Computed values

According to PBE, the (100) surface of Sr2TiSnO6 (I4/m) (11.2 Å film) has an electron affinity χ of 3.8 eV.